Calculated properties

Crystal	Symmetry	System	Method	Result	expt.
beta′-MgAg	-	Cd substituting for Mg, site fraction 1/16	PET-MAD-S 1.6 (machine-learned potential)	energy of substitution 0.27 eV	-
Nb2WMo2(1 1 0) surface	No. 12	8.5 Å thick layer	DFT (PBEsol)	surface energy 3.16 J/m2	-
Zn6Te2SSe3	C2	-	Stillinger-Weber (force field)	B0 76 GPa	-
ordered YTa0.5Nb0.5O4	No. 3	-	DFT (r2SCAN)	a 5.116 Å; lattice constant b 5.447 Å; lattice parameter c 5.311 Å; interaxial angle β in the conventional cell 96.15 °	-
ordered PtSSe0.5Te0.5	No. 6	I substituting for Te, site fraction 1/4	optB88-vdW	DOS near EF (about ±0.4 eV) 0.291 states/eV per atom	-
NbMoSe4	Pmmn	sheet, 2 layers	DFT (r2SCAN)	DOS near EF (about ±0.2 eV) 0.565 states/eV per atom	-
rhombohedral GeTe(11-20) surface	-	6.3 Å thick layer	DFT (PBEsol)	conduction band minimum below the vacuum level 4.43 eV	GeTe (R3m): electron affinity = 4.2 eV (2e+20 carriers per cm³, from Al-Al2O3-GeTe junction, tunnelling)
GaBSb2	No. 160	Ge substituting for Ga, doped with 14.3% germanium	DFT (PBE)	a 4.046 Å; lattice parameter c 20.36 Å; average nearest-neighbor distance at the 4-coordinate dopant site 2.644 Å; change in cell volume per atom 0.481 %	-
ScInAlGaO6	No. 146	-	LAK	mean atomic volume 10.7 A^3/atom	-
BPC2	-	(110) film, about 11 Å thick ({112} on the underlying tetragonal axes), with In for the outermost B	PBEsol+D3	ionisation energy 4.60 eV	-
HfPtSi2(0 1 0) surface	No. 26	13.6 Å thick layer	DFT (PBE)	calculated band gap 0.00 eV	-
Ga2AsN	No. 8	-	DFT (r2SCAN)	mean atomic volume 16.2 A^3/atom	-